DFT results

We ran DFT-r2SCAN on an O atom (bonded to 2 Ga and 1 Zn; 2.71 Å from the defect) at interstitial H (charge -1; as H on metal; nearest metals Ga at 1.6 Å, In at 2.1 Å, Zn at 2.6 Å, Zn at 3.2 Å and Zn at 3.3 Å) in amorphous InGaZnO4 (cooled at 3 K/ps) (remark: not checked against measurements; a learned potential made the glass; usually not the lowest form at this charge; includes a lasting rearrangement of the glass; without the cell's charged background, about 0.2 eV higher per unit of positive charge; with the core hole its sign may differ) and found that its O 1s binding energy shift in the initial-state approximation, relative to the O mean in the pristine film is -0.08 eV and its initial-state O 1s core-level binding energy shift relative to the same atom in the defect-free structure is -0.22 eV.

When an O atom (bonded to 3 In; 3.80 Å from the defect) at an O vacancy (charge 0; the missing O was bonded to 3 In; nearest metals In at 2.0 Å, Zn at 2.2 Å, In at 2.4 Å, In at 2.5 Å and In at 2.9 Å) in amorphous In-Ga-Zn oxide (In:Ga:Zn = 5:1:3) is calculated with DFT-r2SCAN (remark: not checked against measurements; a learned potential made the glass; the structure isn't a minimum in HSE06; it may ionize in a larger cell; with the core hole its sign may differ), the O 1s binding energy shift in the initial-state approximation, relative to the O mean in the pristine film is 0.00 eV and the initial-state O 1s core-level binding energy shift relative to the same atom in the defect-free structure is 0.10 eV.

When an O atom (bonded to 2 In and 1 Ga; 3.99 Å from the defect) at an O vacancy (charge +2; the missing O was bonded to 1 In, 1 Ga and 2 Zn; nearest metals Zn at 2.1 Å, Zn at 2.1 Å, In at 2.4 Å, Ga at 2.6 Å and In at 3.0 Å) in amorphous In-Ga-Zn oxide (In:Ga:Zn = 2:1:3) is calculated with DFT-r2SCAN (remark: not checked against measurements; a learned potential made the glass; without the cell's charged background, about 0.2 eV higher per unit of positive charge; with the core hole its sign may differ), the O 1s binding energy shift in the initial-state approximation, relative to the O mean in the pristine film is -0.34 eV and the initial-state O 1s core-level binding energy shift relative to the same atom in the defect-free structure is -0.06 eV.

We ran DFT-r2SCAN on an O atom (bonded to 2 In and 1 Ga; 2.94 Å from the defect) at an O vacancy (charge +2; the missing O was bonded to 1 In and 2 Ga; nearest metals Ga at 2.3 Å, In at 2.5 Å, Ga at 2.6 Å, In at 3.1 Å and In at 3.6 Å) in amorphous multicomponent oxide with In, Ga and Zn cations in a mole ratio of 2:1:1 (remark: not checked against measurements; a learned potential made the glass; without the cell's charged background, about 0.2 eV higher per unit of positive charge; with the core hole its sign may differ) and found that its O 1s binding energy shift in the initial-state approximation, relative to the O mean in the pristine film is -0.45 eV and its initial-state O 1s core-level binding energy shift relative to the same atom in the defect-free structure is -0.30 eV.

We ran DFT-r2SCAN on an O atom (bonded to 3 In; 2.81 Å from the defect) at interstitial H (charge -1; as a hydroxyl; nearest metals Ga at 2.7 Å, Zn at 2.7 Å, In at 2.9 Å, In at 2.9 Å and In at 3.1 Å) in amorphous multicomponent oxide with In, Ga and Zn cations in a mole ratio of 2:2:1 (remark: not checked against measurements; a learned potential made the glass; metals trap two of the electrons, and in HSE06 such forms are almost never as stable as charge +1; without the cell's charged background, about 0.2 eV higher per unit of positive charge; with the core hole its sign may differ) and found that its O 1s binding energy shift in the initial-state approximation, relative to the O mean in the pristine film is -0.37 eV and its initial-state O 1s core-level binding energy shift relative to the same atom in the defect-free structure is 0.08 eV.

We ran DFT-r2SCAN on an O atom (bonded to 2 In and 2 Zn; 3.44 Å from the defect) at an O vacancy (charge 0; the missing O was bonded to 1 In, 1 Ga and 1 Zn; nearest metals In at 1.4 Å, Zn at 1.9 Å, Zn at 2.7 Å, Ga at 3.1 Å and In at 3.4 Å) in amorphous multicomponent oxide with In, Ga and Zn cations in a mole ratio of 4:2:3 (remark: not checked against measurements; a learned potential made the glass; with the core hole its sign may differ) and found that its O 1s binding energy shift in the initial-state approximation, relative to the O mean in the pristine film is 0.05 eV and its initial-state O 1s core-level binding energy shift relative to the same atom in the defect-free structure is -0.28 eV.

We ran DFT-r2SCAN on an O atom (bonded to 3 Ga; 3.68 Å from the defect) at an O vacancy holding one H (charge +1; as H on metal; the missing O was bonded to 2 Ga and 2 Zn; nearest metals Ga at 1.9 Å, Zn at 2.0 Å, Zn at 2.3 Å, Ga at 2.4 Å and Ga at 3.2 Å) in amorphous ternary oxide containing gallium and zinc in a mole ratio of 5 to 1 (remark: not checked against measurements; a learned potential made the glass; without the cell's charged background, about 0.2 eV higher per unit of positive charge; with the core hole its sign may differ) and found that its O 1s binding energy shift in the initial-state approximation, relative to the O mean in the pristine film is -0.20 eV and its initial-state O 1s core-level binding energy shift relative to the same atom in the defect-free structure is 0.04 eV.

We ran DFT-r2SCAN on an O atom (bonded to 1 Ga and 2 Zn; to 1 Ga and 3 Zn without the defect; 3.19 Å from the defect) at an O vacancy (charge +2; the missing O was bonded to 1 Ga and 2 Zn; nearest metals Ga at 1.9 Å, Zn at 2.9 Å, Ga at 2.9 Å, Zn at 3.0 Å and Zn at 3.1 Å) in amorphous ternary oxide containing gallium and zinc in a mole ratio of 2 to 1 (remark: not checked against measurements; a learned potential made the glass; without the cell's charged background, about 0.2 eV higher per unit of positive charge; with the core hole its sign may differ) and found that its O 1s binding energy shift in the initial-state approximation, relative to the O mean in the pristine film is -0.38 eV and its initial-state O 1s core-level binding energy shift relative to the same atom in the defect-free structure is 0.35 eV.

When an O atom (bonded to 1 Ga and 3 Zn; 3.13 Å from the defect) at interstitial H (charge +1; as a hydroxyl; nearest metals Ga at 2.4 Å, Ga at 2.5 Å, Ga at 2.5 Å, Zn at 2.6 Å and Zn at 2.7 Å) in amorphous ternary oxide containing gallium and zinc in a mole ratio of 1 to 1 is calculated with DFT-r2SCAN (remark: not checked against measurements; a learned potential made the glass; without the cell's charged background, about 0.2 eV higher per unit of positive charge; with the core hole its sign may differ), the O 1s binding energy shift in the initial-state approximation, relative to the O mean in the pristine film is 0.14 eV and the initial-state O 1s core-level binding energy shift relative to the same atom in the defect-free structure is 0.05 eV.

We ran DFT-r2SCAN on an O atom (bonded to 4 In; 3.58 Å from the defect) at interstitial H (charge -1; as a hydroxyl; nearest metals In at 2.5 Å, In at 2.5 Å, In at 2.8 Å, In at 3.0 Å and In at 3.1 Å) in amorphous ternary oxide containing indium and gallium in a mole ratio of 3 to 1 (remark: not checked against measurements; a learned potential made the glass; it may ionize in a larger cell; metals trap two of the electrons, and in HSE06 such forms are almost never as stable as charge +1; includes a lasting rearrangement of the glass; without the cell's charged background, about 0.2 eV higher per unit of positive charge; with the core hole its sign may differ) and found that its O 1s binding energy shift in the initial-state approximation, relative to the O mean in the pristine film is -0.09 eV and its initial-state O 1s core-level binding energy shift relative to the same atom in the defect-free structure is 0.07 eV.

When an O atom (bonded to 2 In and 2 Zn; 3.85 Å from the defect) at an O vacancy holding one H (charge -1; as H on metal; the missing O was bonded to 1 In and 2 Zn; nearest metals Zn at 1.8 Å, Zn at 2.0 Å, In at 2.2 Å, In at 3.2 Å and Zn at 3.3 Å) in amorphous ternary oxide containing indium and zinc in a mole ratio of 1 to 2 is calculated with DFT-r2SCAN (remark: not checked against measurements; a learned potential made the glass; it may ionize in a larger cell; metals trap two of the electrons, and in HSE06 such forms are almost never as stable as charge +1; without the cell's charged background, about 0.2 eV higher per unit of positive charge; with the core hole its sign may differ), the O 1s binding energy shift in the initial-state approximation, relative to the O mean in the pristine film is 0.47 eV and the initial-state O 1s core-level binding energy shift relative to the same atom in the defect-free structure is 0.11 eV.

We ran DFT-r2SCAN on an O atom (bonded to 3 Ga; 2.70 Å from the defect) at interstitial H (charge -1; as H on metal; nearest metals Ga at 1.5 Å, Ga at 2.7 Å, Ga at 2.9 Å, Ga at 3.1 Å and Ga at 3.4 Å) in amorphous Ga2O3 (a-Ga2O3) (remark: not checked against measurements; a learned potential made the glass; usually not the lowest form at this charge; without the cell's charged background, about 0.2 eV higher per unit of positive charge; with the core hole its sign may differ) and found that its O 1s binding energy shift in the initial-state approximation, relative to the O mean in the pristine film is -0.45 eV and its initial-state O 1s core-level binding energy shift relative to the same atom in the defect-free structure is 0.00 eV.